Calculated properties

When a Si dangling bond (backed by three Si, a model of the Pb1 centre) with added H near the interface of SiO2 on Si(001) (model 3) (1.1 Å into the Si from interface 1) is calculated with DFT (r2SCAN) (remark: one site in one model; shallow levels aren't counted; a lower structure may be missing), the q for all EF within the Si band gap is 0.00 e.